{"formula": "Y₂Fe₂In", "sg": "Cmmm", "xc": "WC", "density of states within about 0.4 eV of the Fermi level [states/eV per atom]": 0.951}
{"formula": "PdPt₂NiSi₂", "sg": "P3m1", "xc": "GGA-PBEsol", "density of states within about 0.4 eV of the Fermi level [states/eV per atom]": 0.317}
{"formula": "Au2MnRhS4", "sg": "P2/c", "case": "2 + 2 superlattice", "xc": "LDA", "density of states within about 0.4 eV of the Fermi level [states/eV per atom]": 0.466, "spin polarisation near the Fermi level [%]": -66.29, "largest spin moment on one atom [μB]": 1.902}
{"formula": "TaNi₂", "sg": "I4/mmm", "xc": "r²SCAN", "density of states within about 0.4 eV of the Fermi level [states/eV per atom]": 0.431}
{"formula": "HfPdNiZn", "sg": "F4̄3m", "xc": "WC", "density of states within about 0.4 eV of the Fermi level [states/eV per atom]": 0.625}
{"formula": "BaAuP", "sg": "I4̄m2", "xc": "HSE", "density of states within about 0.4 eV of the Fermi level [states/eV per atom]": 0.163}
{"formula": "Eu₄As₂O", "sg": "I4/mmm", "xc": "r²SCAN", "density of states within about 0.4 eV of the Fermi level [states/eV per atom]": 1.752, "spin polarisation near the Fermi level [%]": 99.39, "largest spin moment on one atom [μB]": 6.592}
{"formula": "Hf₂CuPd", "sg": "P2₁/m", "case": "2/2 SL", "xc": "GGA-PBEsol", "density of states within about 0.4 eV of the Fermi level [states/eV per atom]": 0.552}
{"formula": "HfZrNi₂Ge₄", "sg": "P4mm", "xc": "GGA-PBEsol", "density of states within about 0.4 eV of the Fermi level [states/eV per atom]": 0.617}
{"formula": "TaW2", "sg": "Fd-3m", "xc": "GGA-PBEsol", "density of states within about 0.4 eV of the Fermi level [states/eV per atom]": 0.906}
{"formula": "V4InGaC2", "sg": "P-3m1", "case": "2 + 2 superlattice", "xc": "GGA-PBEsol", "density of states within about 0.4 eV of the Fermi level [states/eV per atom]": 0.604}
{"formula": "Hf₂Ge", "sg": "I4/mcm", "xc": "MS2", "remark": "doubtful", "density of states within about 0.4 eV of the Fermi level [states/eV per atom]": 0.428}
{"formula": "YGaGe", "sg": "P2/m", "case": "1/1 SL", "xc": "vdW-DF-cx", "density of states within about 0.4 eV of the Fermi level [states/eV per atom]": 0.375}
{"formula": "CuCrTe2", "sg": "R-3m", "xc": "r²SCAN", "density of states within about 0.4 eV of the Fermi level [states/eV per atom]": 0.144, "spin polarisation near the Fermi level [%]": 84.80, "largest spin moment on one atom [μB]": 3.276}
{"formula": "Hf6SnGeN2", "sg": "Amm2", "case": "1 + 1 superlattice", "xc": "r²SCAN", "density of states within about 0.4 eV of the Fermi level [states/eV per atom]": 0.398}
{"formula": "IrNi₃", "sg": "Imm2", "xc": "r²SCAN", "density of states within about 0.4 eV of the Fermi level [states/eV per atom]": 1.289, "spin polarisation near the Fermi level [%]": -53.57, "largest spin moment on one atom [μB]": 0.780}